Q: What does GGA-PBEsol give for the (101) surface of tungsten hemiboride (I4/mcm) (3.6 Å thick layer)?
A: The average distance from each atom to its closest neighbor is 2.163 angstrom, the z_max − z_min of the slab's atomic positions is 2.102 angstrom and the shortest interatomic distance d_min is 1.951 angstrom.

Q: What does r²SCAN+D3(BJ) give for a 2D sheet of PAsO4 (Pnma) (1 ML)?
A: The average distance from each atom to its closest neighbor is 1.575 angstrom, the thickness excluding van der Waals radii is 4.987 angstrom, the unit-cell parameter a is 5.073 angstrom and the unit-cell edge length b is 7.245 angstrom.

Q: What does GGA-PBE give for the (11-20) surface of Ga2AlP2Sb (P3m1) (6.1 Å film)?
A: The average distance from each atom to its closest neighbor is 2.422 angstrom, the z_max − z_min of the slab's atomic positions is 5.041 angstrom and the shortest interatomic distance d_min is 2.345 angstrom.

Task: estimate the GGA-PBEsol result for the (110) surface of BC2N (P222_1) (10.2 Å thick layer).
Answer: average distance from each atom to its closest neighbor 1.493 angstrom, z_max − z_min of the slab's atomic positions 8.905 angstrom and shortest interatomic distance d_min 1.395 angstrom

Task: estimate the GGA-PBEsol result for a (11-20) film of ZrWC2 (about 9 Å thick (on the ordered crystal's own axes), with Ta for the outermost W).
Answer: average distance from each atom to its closest neighbor 2.153 angstrom, thickness excluding van der Waals radii 7.975 angstrom and shortest interatomic distance between a substituted site and the remainder of the film 2.080 angstrom

Q: What does GGA-PBE give for the (11-20) surface of ordered W0.5Mo0.5Sb (P-6m2) (7.1 Å thick layer)?
A: The average distance from each atom to its closest neighbor is 2.542 angstrom, the z_max − z_min of the slab's atomic positions is 6.854 angstrom and the shortest interatomic distance d_min is 2.267 angstrom.

Q: What does GGA-PBEsol give for a 2D sheet of Bi2PV3C6?
A: The average distance from each atom to its closest neighbor is 1.941 angstrom, the thickness excluding van der Waals radii is 3.544 angstrom, the unit-cell parameter a is 5.587 angstrom, the mean separation ⟨d⟩ between bismuth and its 3 closest neighbors is 2.298 angstrom and the mean separation ⟨d⟩ between phosphorus and its 3 closest neighbors is 1.824 angstrom.

Q: What does GGA-PBEsol give for the (11-20) surface of ordered Rb0.5K0.5Cl (R-3m) (9.0 Å thick layer)?
A: The average distance from each atom to its closest neighbor is 3.063 angstrom, the z_max − z_min of the slab's atomic positions is 6.725 angstrom and the shortest interatomic distance d_min is 3.003 angstrom.

Task: estimate the GGA-PBEsol result for the (010) surface of CrB-type HfNi (4.9 Å thick layer).
Answer: average distance from each atom to its closest neighbor 2.574 angstrom, z_max − z_min of the slab's atomic positions 2.555 angstrom and shortest interatomic distance d_min 2.543 angstrom

Q: What does rev-vdW-DF2 give for a sheet of Fe6SSe5 (Pm) (2 layers) (remark: doubtful)?
A: The average distance from each atom to its closest neighbor is 2.249 angstrom, the thickness excluding van der Waals radii is 8.245 angstrom and the average interlayer spacing is 5.418 angstrom.

Q: What does GGA-PBEsol give for the (001) surface of MoSi2-type Hf2Cu (16.5 Å thick layer)?
A: The average distance from each atom to its closest neighbor is 2.784 angstrom, the z_max − z_min of the slab's atomic positions is 14.26 angstrom and the shortest interatomic distance d_min is 2.754 angstrom.

Q: What does GGA-PBEsol give for the (11-20) surface of ordered InP0.5Sb0.5 (R3m) (8.7 Å thick layer)?
A: The average distance from each atom to its closest neighbor is 2.605 angstrom, the z_max − z_min of the slab's atomic positions is 7.695 angstrom and the shortest interatomic distance d_min is 2.526 angstrom.

Task: estimate the GGA-PBEsol result for a (110)-oriented slab of platinum dialuminide (approximately 8 Å thick, with Ga on the outermost Al sites).
Answer: average distance from each atom to its closest neighbor 2.503 angstrom, thickness excluding van der Waals radii 6.113 angstrom and shortest interatomic distance between a substituted site and the remainder of the film 2.507 angstrom

Q: What does GGA-PBE give for the (010) surface of Pd2Pt4Ge3 (Amm2) (17.3 Å film)?
A: The average distance from each atom to its closest neighbor is 2.514 angstrom, the z_max − z_min of the slab's atomic positions is 15.70 angstrom and the shortest interatomic distance d_min is 2.401 angstrom.

Task: estimate the GGA-PBEsol result for the (10-10) surface of transjordanite (dinickel phosphide) (15.1 Å thick layer).
Answer: average distance from each atom to its closest neighbor 2.212 angstrom, z_max − z_min of the slab's atomic positions 13.61 angstrom and shortest interatomic distance d_min 2.142 angstrom

Q: What does GGA-PBE give for the (110) surface of W2Mo5 (C2/m) (8.7 Å film)?
A: The average distance from each atom to its closest neighbor is 2.619 angstrom, the z_max − z_min of the slab's atomic positions is 7.697 angstrom and the shortest interatomic distance d_min is 2.543 angstrom.

Q: What does GGA-PBE give for the (11-20) surface of ordered Ga0.5Al0.5As0.5Sb0.5 (R3m) (4.2 Å thick layer)?
A: The average distance from each atom to its closest neighbor is 2.487 angstrom, the z_max − z_min of the slab's atomic positions is 2.939 angstrom and the shortest interatomic distance d_min is 2.424 angstrom.

Q: What does GGA-PBEsol give for the (100) surface of monoclinic GaAlO3 (11.8 Å thick layer)?
A: The average distance from each atom to its closest neighbor is 1.810 angstrom, the z_max − z_min of the slab's atomic positions is 9.857 angstrom and the shortest interatomic distance d_min is 1.761 angstrom.

Task: estimate the GGA-PBE result for the (001) surface of rock-salt titanium(III) nitride (14.9 Å thick layer).
Answer: average distance from each atom to its closest neighbor 2.090 angstrom, z_max − z_min of the slab's atomic positions 12.87 angstrom and shortest interatomic distance d_min 2.002 angstrom

Task: estimate the GGA-PBEsol result for the (110) surface of Heusler ZrCo2Sn (Fm-3m) (6.6 Å film).
Answer: average distance from each atom to its closest neighbor 2.571 angstrom, z_max − z_min of the slab's atomic positions 4.617 angstrom and shortest interatomic distance d_min 2.486 angstrom

Q: What does GGA-PBEsol give for a 2D sheet of Ge3H (fluorine replacing the outermost hydrogen)?
A: The average distance from each atom to its closest neighbor is 2.102 angstrom, the thickness excluding van der Waals radii is 10.76 angstrom and the shortest interatomic distance between a substituted site and the remainder of the film is 1.759 angstrom.

Task: estimate the GGA-PBEsol result for a (010)-oriented slab of iron diantimonide (approximately 13 Å thick, with As on the outermost Sb sites).
Answer: average distance from each atom to its closest neighbor 2.431 angstrom, thickness excluding van der Waals radii 10.83 angstrom and shortest interatomic distance between a substituted site and the remainder of the film 2.273 angstrom

Task: estimate the PBE+D3(BJ) result for a sheet of TaSSe (R3m) (1 layer).
Answer: average distance from each atom to its closest neighbor 2.514 angstrom, thickness excluding van der Waals radii 3.247 angstrom and unit-cell parameter a 3.374 angstrom

Task: estimate the PBE+D3(BJ) result for a 2D sheet of BiSbS3 (R3m) (2L).
Answer: average distance from each atom to its closest neighbor 2.736 angstrom, thickness excluding van der Waals radii 15.71 angstrom and average interlayer spacing 9.151 angstrom